Computed values

[DFT (PBEsol)] Pb2SnS2Te (P3m1), neutral S-on-Sn antisite, 24-atom supercell, elemental reference states (remark: doubtful: it includes the strain energy of another functional's geometry): defect formation enthalpy ΔHf = 1.70 eV
[PET-OMat-S (machine-learned potential)] ZrTa2C3 (Pmmn), neutral Zr-site vacancy, 24-atom supercell, elemental reference states: defect formation enthalpy ΔHf = 5.75 eV
[DFT (PBE)] WAl5 (P6322), neutral Al-on-W antisite, Al-rich limit, 36-atom supercell: defect formation enthalpy ΔHf = 1.16 eV
[r2SCAN+rVV10] ordered PbTe0.25Se0.75 (Pm-3m), neutral Cu interstitial defect, 32-atom supercell, elemental reference states: defect formation enthalpy ΔHf = 1.16 eV
[r2SCAN meta-GGA] Sc8InGaAl2N12 (P-1), neutral N-site vacancy (site 1 of 6), 24-atom supercell, elemental reference states: defect formation enthalpy ΔHf = 2.99 eV
[DFT (PBEsol)] Sc2InAlN4 (P2/m), neutral Al-on-Sc antisite (site 2 of 2), 32-atom cell, from the pure elements: defect formation enthalpy ΔHf = 1.50 eV
[optB86b-vdW] WMo3S6Se2 (Cm), neutral S vacancy (site 3 of 6), 24-atom cell, from the pure elements (remark: doubtful: it includes the strain energy of another functional's geometry): defect formation enthalpy ΔHf = 3.24 eV
[r2SCAN+D3(BJ)] In4Sb3As (P-43m), neutral O interstitial, 32-atom cell, from the pure elements (remark: doubtful: it includes the strain energy of another functional's geometry): defect formation enthalpy ΔHf = -1.37 eV
[PET-MAD-S 1.6 (machine-learned potential)] ordered CdSe0.5S0.5 (P-4m2), neutral S-site vacancy, 32-atom supercell, elemental reference states: defect formation enthalpy ΔHf = 3.07 eV
[DFT (PBE)] fcc ruthenium, neutral C interstitial defect, 27-atom supercell, elemental reference states: defect formation enthalpy ΔHf = 0.31 eV
[DFT (PBE)] ordered ZrGe0.5Si0.5O4 (I-4), neutral Ge-on-Zr antisite (site 1 of 2), 24-atom supercell, elemental reference states: defect formation enthalpy ΔHf = 7.53 eV
[PET-OMat-S (machine-learned potential)] Bi2InSbTe6, neutral Te vacancy (site 4 of 6) in a sheet, 20-atom cell, from the pure elements: defect formation enthalpy ΔHf = 1.52 eV
[DFT (PBE)] antifluorite potassium hexachloroplatinate(IV), neutral Pt-site vacancy, 36-atom supercell, elemental reference states (remark: doubtful: it includes the strain energy of another functional's geometry): defect formation enthalpy ΔHf = 6.12 eV
[DFT (PBE)] B3 zinc oxide, neutral O-site vacancy, O-rich limit, 32-atom supercell: defect formation enthalpy ΔHf = 3.66 eV
[PET-OMAD-S (machine-learned potential)] Hf2AuAl3 (R-3m), neutral Al-site vacancy, 24-atom supercell, elemental reference states: defect formation enthalpy ΔHf = 2.11 eV
[revPBE] BeMg2S2Se (P3m1), neutral Se-on-S antisite (next to 3 Be and 1 Mg), 24-atom cell, from the pure elements (remark: doubtful: it includes the strain energy of another functional's geometry): defect formation enthalpy ΔHf = 0.16 eV
[SevenNet-l3i5 (machine-learned potential)] TiTaNbC3 (P3m1), neutral Ti-site vacancy, 24-atom supercell, elemental reference states: defect formation enthalpy ΔHf = 6.35 eV
[SevenNet-l3i5 (machine-learned potential)] stishovite (silica) (P42/mnm), neutral O-site vacancy, Si-rich limit, 24-atom supercell: defect formation enthalpy ΔHf = 2.40 eV
[DFT (PBEsol)] TiNbAlC (P-3m1), neutral Ti self-interstitial, 32-atom supercell, elemental reference states: defect formation enthalpy ΔHf = 3.00 eV
[DFT (PBEsol)] zirconium nitride (ZrN) (P63/mmc), neutral N-site vacancy, biaxially strained by +0.8% in the (0001) plane, supercell of 36 atoms, zirconium-rich: defect formation enthalpy ΔHf = -0.30 eV
[r2SCAN+rVV10] Ga5AlSb6 (P3m1), neutral Sb-site vacancy (site 4 of 6), 36-atom supercell, elemental reference states (remark: doubtful: it includes the strain energy of another functional's geometry): defect formation enthalpy ΔHf = 3.41 eV
[DFT (PBEsol)] ordered Ge2.5Si0.5N4 (I-4), neutral Ge-site vacancy (site 2 of 2), 28-atom supercell, elemental reference states: defect formation enthalpy ΔHf = 8.46 eV
[revTPSS] SnSi5Ge6 (P3m1), neutral Sn-on-Ge antisite (site 6 of 6), 36-atom supercell, elemental reference states (remark: doubtful: it includes the strain energy of another functional's geometry): defect formation enthalpy ΔHf = 0.24 eV
[PET-OMAD-S (machine-learned potential)] rock-salt HfN (Fm-3m), neutral Hf vacancy, 32-atom cell, Hf-rich: defect formation enthalpy ΔHf = 2.24 eV
[DFT (PBE)] PbSiGe2 (P3m1), neutral Si-on-Ge antisite (next to 3 Ge and 1 Pb), 32-atom supercell, elemental reference states (remark: doubtful: it includes the strain energy of another functional's geometry): defect formation enthalpy ΔHf = 0.17 eV
[PET-OMAD-S+D3(BJ) (machine-learned potential)] ordered MoS1.5Se0.5 (Pm), neutral S-site vacancy (site 1 of 3), 36-atom supercell, elemental reference states: defect formation enthalpy ΔHf = 3.46 eV
[PET-OMat-S (machine-learned potential)] theta-aluminum oxide (C2/m), neutral Al-site vacancy (6-fold site), Al-rich limit, 30-atom supercell: defect formation enthalpy ΔHf = 12.27 eV
[MACE-MPA-0 (machine-learned potential)] CoAu3 (Pm-3m), neutral Co vacancy, 32-atom cell, Co-rich: defect formation enthalpy ΔHf = -0.47 eV
[DFT (PBEsol)] MoGeSi (I4mm), neutral Ge-site vacancy, 27-atom supercell, elemental reference states: defect formation enthalpy ΔHf = 2.77 eV
[DFT-LDA] Cd7S5Te2 (R3m), neutral Cd-site vacancy (site 2 of 7), 42-atom supercell, elemental reference states: defect formation enthalpy ΔHf = 2.90 eV
[DFT (PBE)] Mg3ZnN (R-3m), neutral N-on-Zn antisite, 40-atom supercell, elemental reference states (remark: doubtful): defect formation enthalpy ΔHf = 0.02 eV
[PW91] YAg4In (F-43m), neutral Ag-on-Y antisite, 24-atom supercell, elemental reference states (remark: doubtful: it includes the strain energy of another functional's geometry): defect formation enthalpy ΔHf = 1.97 eV